Computed values

Within hybrid DFT (HSE06), Sb_i diffusion in tetragonal SnO (-1 charge state) is found to have a migration barrier (within the (0 0 1) plane) of 0.68 eV.
As as a dilute alloying solute in Bi3Se4 [R-3m, no. 166] was studied in r2SCAN+rVV10 (remark: it replaces Se), where its heat of solution at saturation equals -0.37 eV and its change of volume equals -8.1 Å³ per solute atom.
Within hybrid DFT (HSE06), interstitial H in K3NaTh2O6 [C2/c] is found to have a transition level above valence band (+1/-1) of 3.68 eV and a transition level below conduction band (+1/-1) of 1.58 eV.
Within DFT (r2SCAN), Si as a dilute alloying solute in Nb5N6 [P63/mcm, no. 193] (remark: it replaces Nb; with a chemical potential of -1.92 eV for the replaced atom) is found to have a heat of solution from its element of 0.13 eV.